MS2 run on MnFe2Ni in Pmmm finished: magnetic moment = 2.24 μ_B/atom
r²SCAN run on O8 Ti1 V2 W1 in P2, superlattice period 2 + 2 finished: magnetic moment = 0.33 μ_B/atom
GGA-PBE run on CoPtNi4Cu2 in P3m1, 1 + 1 superlattice finished: magnetic moment = 0.53 μ_B/atom
GGA-PBE run on C2 Cr1 Ta1 Ti2 in P63/mmc finished: magnetic moment = 0.38 μ_B/atom
GGA-PBEsol run on Bi1 Cu1 Mn2 Ni1 Sb1 in P-4m2, superlattice period 2 + 2 finished: magnetic moment = 1.44 μ_B/atom
MS2 run on Co1 Fe2 Mn1 in Pmmm finished: magnetic moment = 2.00 μ_B/atom
PBE+D3(BJ) run on Cr2 S2 Se1, freestanding sheet, untwisted bilayer, S over a subsurface S site of the other layer finished: magnetic moment = 0.89 μ_B/atom
AM05 run on FeCoB2 in Pmn21 finished: magnetic moment = 0.28 μ_B/atom
GGA-PBE run on Mn1 S1 Se1 Zn1 in P3m1, superlattice period 4 + 4 finished: magnetic moment = 1.25 μ_B/atom
GGA-PBE run on C1 Mn6 N1 Zn2 in P4/mmm (remark: doubtful) finished: magnetic moment = 1.00 μ_B/atom
r²SCAN run on Heusler Co2MnSb finished: magnetic moment = 1.50 μ_B/atom
GGA-PBEsol run on BaSrMnWO6 in F-43m, 1 + 1 superlattice finished: magnetic moment = 0.48 μ_B/atom
RPBE run on S2 Se2 Sn1 V1 in P3m1, superlattice period 2 + 2 finished: magnetic moment = 0.17 μ_B/atom
GGA-PBEsol run on Hf1 Mo1 O8 V2 in C222, superlattice period 1 + 1 finished: magnetic moment = 0.32 μ_B/atom
GGA-PBEsol run on Heusler Co2MnTi in Fm-3m finished: magnetic moment = 1.23 μ_B/atom
GGA-PBEsol run on Co1 Fe2 Mn1 Ni2 Pd2 in Pmmm, superlattice period 1 + 1 finished: magnetic moment = 1.53 μ_B/atom
AM05 run on Fe2 Ni4 Pd1 Pt1 in Pmm2, superlattice period 1 + 1 finished: magnetic moment = 1.17 μ_B/atom
DFT-LDA run on Al1 Cu2 In1 O4 in P3m1, superlattice period 2 + 2 finished: magnetic moment = 0.00 μ_B/atom
r²SCAN run on Co1 Pd1 in P-6m2, superlattice period 1 + 1 finished: magnetic moment = 1.16 μ_B/atom; vs observed: Co1 Pd1 (Fm-3m): saturation moment per atom 1.16 μB (extrapolated to 0 K and infinite field, magnetic induction)
r²SCAN+rVV10 run on FeBr2, sheet, two layers, parallel, Br over a deeper Br finished: magnetic moment = 1.33 μ_B/atom
GGA-PBEsol run on Co3SiGe in P3m1, 2 + 2 superlattice finished: magnetic moment = 0.29 μ_B/atom
GGA-PBE run on Pb2ZrRuO6 in R3m finished: magnetic moment = 0.20 μ_B/atom
GGA-PBEsol run on S2 V1, freestanding sheet finished: magnetic moment = 0.23 μ_B/atom
GGA-PBE run on Co1 Fe2 Ni2 Pd2 Pt1 in Pmmm, superlattice period 2 + 2 finished: magnetic moment = 1.28 μ_B/atom
r²SCAN run on Bi2ScFeO6 in R3, 1 + 1 superlattice finished: magnetic moment = 0.50 μ_B/atom
r²SCAN run on Fe1 I2, freestanding sheet, bilayer, parallel stacking, I over I finished: magnetic moment = 1.33 μ_B/atom
PW91+U run on Eu1 Sr1 Tl4 in P-6m2, superlattice period 1 + 1 finished: magnetic moment = 1.19 μ_B/atom
BLYP run on Co1 Cu1 Ti2 in P4/nmm finished: magnetic moment = 0.27 μ_B/atom
GGA-PBE run on Cr1 Hf2 N4 Ti1 in P-3m1, superlattice period 1 + 1 finished: magnetic moment = 0.30 μ_B/atom
r²SCAN run on Mn3 Sn1 in P63/mmc finished: magnetic moment = 2.30 μ_B/atom
GGA-PBE run on Gd1 O3 Sc1 in P3m1, superlattice period 1 + 1 finished: magnetic moment = 1.40 μ_B/atom
r²SCAN+rVV10 run on As1 Cd2 I2 Mn2 P1 in P3m1, superlattice period 1 + 1 finished: magnetic moment = 1.12 μ_B/atom